Calculated properties

rubidium sodium vanadium oxide (Rb3NaV2O7) [C2/m] | r2SCAN | elastic tensor component C11: 67.5 GPa | elastic tensor component C12: 21.4 GPa | elastic tensor component C13: 23.0 GPa | elastic tensor component C22: 82.2 GPa | elastic tensor component C23: 16.5 GPa | elastic tensor component C33: 61.3 GPa
Cs2TeBr4Cl2 [I4/mmm] | r2SCAN+rVV10 | in-plane (ab) hole effective mass: 0.98 m_0 | m*_h,∥c: 29 m_0
intermetallic Hf2CoZn [P4/mmm] | r2SCAN | g(E_F): 0.76 per eV per atom
ZnIn2SeS3 [P1] | r2SCAN+rVV10 | slope of E_g versus pressure: 24.2 meV/GPa | theoretical V(dE_g/dV): -0.99 eV | theoretical volume deformation potential of the minimum direct band gap: -0.99 eV | bulk modulus B: 40.8 GPa